DFT results

crystal	theory	remark	standard deviation over samples of the long-range migration barrier from the deepest site (charge +1) [eV]
interstitial H in amorphous In-Si-Zn oxide (In:Si:Zn = 3:1:2)	HISS	a learned potential made the glass; the activation energy is too high, to judge by measurements on In-Ga-Zn oxides	0.19
interstitial H in amorphous In-Ga oxide (In:Ga = 1:1)	r²SCAN	a learned potential made the glass; the activation energy is too high, to judge by measurements	0.13